{"formula": "CaC12", "sg": "P6/mmm", "xc": "vdW-DF-C09", "electronic density of states near the Fermi level (within about 0.4 eV) [states/eV per atom]": 0.167}
{"formula": "AuCu14Zn", "sg": "Amm2", "case": "C_i[0], 48-atom supercell", "xc": "BEEF-vdW", "electronic density of states near the Fermi level (within about 0.4 eV) [states/eV per atom]": 0.290}
{"formula": "Sr2IrGe", "sg": "R3m", "case": "Ni substituting for Ir, 25% Ni", "xc": "vdW-DF2", "electronic density of states near the Fermi level (within about 0.4 eV) [states/eV per atom]": 0.782}
{"formula": "Y3InN2", "sg": "P63/mmc", "xc": "DFT-LDA", "electronic density of states near the Fermi level (within about 0.4 eV) [states/eV per atom]": 0.410}
{"formula": "Zr2InAl", "sg": "I-4m2", "case": "Cd_In, x_Cd = 11.1%", "xc": "HISS", "electronic density of states near the Fermi level (within about 0.4 eV) [states/eV per atom]": 0.396}
{"formula": "MnRh2Si", "sg": "Fm-3m", "xc": "DFT-LDA", "electronic density of states near the Fermi level (within about 0.4 eV) [states/eV per atom]": 0.616, "spin polarization near the Fermi level [%]": -14.69, "max. atomic spin moment ms [Bohr magnetons]": 3.405, "spin-orbit-induced magnetic anisotropy energy (positive for an easy axis) [meV per atom]": 0.000, "MAE per unit volume (positive for easy-axis anisotropy) [MJ/m³]": 0.000, "mL (most magnetic element) [Bohr magnetons]": 0.034}
{"formula": "Nb2PtNi", "sg": "I4/mmm", "case": "Va_Nb[0], 36-atom supercell", "xc": "r2SCAN meta-GGA", "electronic density of states near the Fermi level (within about 0.4 eV) [states/eV per atom]": 0.773}
{"formula": "Ta2Pt", "sg": "I4/mcm", "case": "Hf_Ta, 1/16 substitution", "xc": "r2SCAN meta-GGA", "electronic density of states near the Fermi level (within about 0.4 eV) [states/eV per atom]": 0.711}